At the DFT-PBEsol level, TaCs2OI4Br in I4mm, no. 107 shows an energy of formation of -1.5 eV/atom.
At the rev-vdW-DF2 level, AuAg2Rb3Cl6 in C2/m, no. 12 shows an energy of formation of -1.2 eV/atom.